Calculated properties

DFT-r2SCAN predicts that a Zn atom (bonded to 4 O; 3.60 Å from the defect) at an O vacancy holding one H (charge +1; as H on metal; the missing O was bonded to 1 Ga and 3 Zn; nearest metals Ga at 1.7 Å, Zn at 2.0 Å, Zn at 2.3 Å, Zn at 2.6 Å and Ga at 3.8 Å) in InGaZnO₄ (amorphous, low density, 4.75 g/cm³) (remark: such values missed their lab check; a learned potential made the glass) has a quadrupole coupling C_Q of ⁶⁷Zn of 23.8 MHz and a field-gradient asymmetry η of 0.32.